compound; symmetry; theory; magnetic moment [μB/atom]
CePu2O4; #227; r²SCAN+U; 1.71
CsRbGd2S4; #187; r²SCAN+rVV10; 0.00